Calculated properties

* the gas-phase dissociative ionization e⁻ + Mo(MeCp)(CO) → Mo(MeCp)⁺ + CO + 2 e⁻: PBE0-D3(BJ)//ωB97X-D3(BJ) (remark: not checked against measurements; a ground state's spin is unsure) thermochemical threshold E_th(0 K) 8.00 eV
* gas-phase dissociative ionization e⁻ + TeH(NMe2) → TeH⁺ + NMe2 + 2 e⁻: CCSD(T)//ωB97X-D3(BJ) (remark: not checked against measurements) thermochemical threshold E_th(0 K) 10.70 eV
* gas-phase dissociative electron attachment e⁻ + CF3OCF=CF2 → CF2CFO + CF3⁻, parent molecule: perfluoro(methyl vinyl ether): B2GP-PLYP-D3(BJ)//ωB97X-D3(BJ) (remark: not checked against measurements) thermochemical threshold E_th(0 K) 0.59 eV
* gas-phase dissociative ionization e⁻ + HfEt → Hf⁺ + C2H5 + 2 e⁻: B2GP-PLYP-D3(BJ)//ωB97X-D3(BJ) (remark: not checked against measurements; an atom's spin-orbit lowering may be too small) thermochemical threshold E_th(0 K) 9.22 eV
* the gas-phase dissociative electron attachment e⁻ + AcOtBu → OtBu + CH3CO⁻, parent molecule: tert-butyl acetate: PBE0-D3(BJ)//ωB97X-D3(BJ) (remark: not checked against measurements) thermochemical threshold E_th(0 K) 3.82 eV
* O⁻ formation from gaseous ClO2F by electron-induced ion-pair dissociation, leaving ClOF⁺: ωB97M-V//ωB97X-D3(BJ) (remark: not checked against measurements) thermochemical threshold E_th(0 K) 12.19 eV
* gas-phase dissociative ionization e⁻ + InMe(SH) → InMe + SH⁺ + 2 e⁻: ωB97M-V//ωB97X-D3(BJ) (remark: not checked against measurements) thermochemical threshold E_th(0 K) 12.22 eV
* gas-phase dissociative ionization e⁻ + Hthd → (CH3)3CC(OH)CHCO⁺ + tBu + 2 e⁻, parent molecule: 2,2,6,6-tetramethyl-3,5-heptanedione (enol): r²SCAN-D4//ωB97X-D3(BJ) thermochemical threshold E_th(0 K) 9.30 eV
* gas-phase EI fragmentation SnCl3(OSiH3) + e⁻ → [SiH3O]⁺ (rearrangement ion) + SnCl3 + 2e⁻: r²SCAN-D4//ωB97X-D3(BJ) (remark: not checked against measurements) thermochemical threshold E_th(0 K) 9.93 eV
* gas-phase electron-impact dissociative ionization Si(NCO) + e⁻ → NCO⁺ + Si + 2e⁻: ωB97M-V//ωB97X-D3(BJ) (remark: not checked against measurements) thermochemical threshold E_th(0 K) 16.38 eV
* electron-capture-induced dissociation of vapor-phase Ir(C2H4) into C2H4 and Ir⁻: CCSD(T)//ωB97X-D3(BJ) (remark: not checked against measurements) thermochemical threshold E_th(0 K) 0.38 eV
* gas-phase dissociative ionization e⁻ + Ru(allyl)(CO)3 → Ru(CO)3 + allyl⁺ + 2 e⁻: PBE0-D3(BJ)//ωB97X-D3(BJ) (remark: not checked against measurements) thermochemical threshold E_th(0 K) 10.76 eV
* gas-phase ion-pair formation e⁻ + MoCl4(OiPr) → MoCl3(OiPr)⁺ + Cl⁻ + e⁻: ωB97M-V//ωB97X-D3(BJ) (remark: not checked against measurements) thermochemical threshold E_th(0 K) 6.69 eV
* gas-phase dissociative ionization e⁻ + RuCpH → RuCp⁺ + H + 2 e⁻: CCSD(T)//ωB97X-D3(BJ) (remark: not checked against measurements; some of this molecule's thresholds have a large triples correction) thermochemical threshold E_th(0 K) 8.95 eV
* the gas-phase dissociative ionization e⁻ + IrMe(CO)2 → IrMe(CO) + CO⁺ + 2 e⁻: r²SCAN-D4//ωB97X-D3(BJ) (remark: not checked against measurements) thermochemical threshold E_th(0 K) 16.11 eV
* Br⁻ formation from gaseous C2H5Br by electron-induced ion-pair dissociation, leaving C2H5⁺, parent molecule: bromoethane: PBE0-D3(BJ)//ωB97X-D3(BJ) (remark: not checked against measurements) thermochemical threshold E_th(0 K) 7.83 eV
* gas-phase dissociative electron attachment e⁻ + 1-C4F8 → CF2CFCF2⁻ + CF3, parent molecule: octafluoro-1-butene: ωB97M-V//ωB97X-D3(BJ) (remark: not checked against measurements) thermochemical threshold E_th(0 K) 2.30 eV
* ionizing electron–IrCl(CO)2 collision producing IrCl(CO) + CO⁺ + 2e in the gas phase: CCSD(T)//ωB97X-D3(BJ) (remark: not checked against measurements; includes a large, rough spin-orbit shift) thermochemical threshold E_th(0 K) 16.56 eV
* dissociative attachment of a free electron to MoBr2(CO) (gas phase, products MoBr(CO)⁻ and Br): PBE0-D3(BJ)//ωB97X-D3(BJ) (remark: not checked against measurements) thermochemical threshold E_th(0 K) 1.46 eV
* gas-phase dissociative ionization e⁻ + Si(NMe2)(OEt) → Si(NMe2)⁺ + OEt + 2 e⁻: CCSD(T)//ωB97X-D3(BJ) (remark: not checked against measurements; a structure keeps a stray imaginary mode) thermochemical threshold E_th(0 K) 11.02 eV
* gas-phase ion-pair formation e⁻ + GeMeF2 → GeMeF⁺ + F⁻ + e⁻: r²SCAN-D4//ωB97X-D3(BJ) (remark: not checked against measurements) thermochemical threshold E_th(0 K) 9.66 eV
* gas-phase electron–AsFCl2 collision process yielding the AsFCl⁺ fragment ion, a neutral Cl atom and 2 free electrons: r²SCAN-D4//ωB97X-D3(BJ) (remark: not checked against measurements) thermochemical threshold E_th(0 K) 12.21 eV
* gas-phase ion-pair formation e⁻ + AlMe2(SMe) → AlMe(SMe)⁺ + CH3⁻ + e⁻: B2GP-PLYP-D3(BJ)//ωB97X-D3(BJ) (remark: not checked against measurements) thermochemical threshold E_th(0 K) 9.90 eV
* the gas-phase dissociative electron attachment e⁻ + AsMe2Ph → AsMePh + CH3⁻: PBE0-D3(BJ)//ωB97X-D3(BJ) (remark: not checked against measurements) thermochemical threshold E_th(0 K) 2.65 eV
* IrO⁻ formation through loss of neutral OH in DEA to gaseous IrO(OH): CCSD(T)//ωB97X-D3(BJ) (remark: not checked against measurements; some of this molecule's thresholds have a large triples correction) thermochemical threshold E_th(0 K) 2.59 eV
* the gas-phase dissociative electron attachment e⁻ + SeH(NH2) → SeH + NH2⁻: r²SCAN-D4//ωB97X-D3(BJ) (remark: not checked against measurements) thermochemical threshold E_th(0 K) 1.67 eV
* the gas-phase dissociative electron attachment e⁻ + MoO2(OMe) → MoO2⁻ + OCH3: PBE0-D3(BJ)//ωB97X-D3(BJ) (remark: not checked against measurements) thermochemical threshold E_th(0 K) 2.23 eV
* I⁻ formation from gaseous SiH2FI by electron-induced ion-pair dissociation, leaving SiH2F⁺: B2GP-PLYP-D3(BJ)//ωB97X-D3(BJ) (remark: not checked against measurements) thermochemical threshold E_th(0 K) 8.37 eV
* gas-phase dissociative electron attachment e⁻ + ZnH(SiMe3) → ZnH + SiMe3⁻: PBE0-D3(BJ)//ωB97X-D3(BJ) (remark: not checked against measurements) thermochemical threshold E_th(0 K) 2.04 eV
* gas-phase DEA channel (SiF3)2O + e⁻ → SiF3O + SiF3⁻, parent molecule: hexafluorodisiloxane: ωB97M-V//ωB97X-D3(BJ) (remark: not checked against measurements) thermochemical threshold E_th(0 K) 3.89 eV
* electron-attachment-induced ligand dissociation of gaseous HfF4(thf) into HfF4⁻ and THF, thf: tetrahydrofuran: ωB97M-V//ωB97X-D3(BJ) (remark: not checked against measurements) thermochemical threshold E_th(0 K) 0.69 eV
* the gas-phase dissociative ionization e⁻ + WMe5 → WMe4⁺ + CH3 + 2 e⁻: PBE0-D3(BJ)//ωB97X-D3(BJ) (remark: not checked against measurements) thermochemical threshold E_th(0 K) 8.20 eV